{"formula": "Sr3Fe2PtO9", "sg": "P-3m1, trigonal", "xc": "r2SCAN+U", "magnetisation μ_0M [T]": 0.64, "DOS spin polarization at E_F [%]": -67}
{"formula": "Y4GaAlO", "sg": "Cmcm", "xc": "r2SCAN", "ε_2^inter(3 eV)": 7.3, "ε_2^inter(5 eV)": 6.2}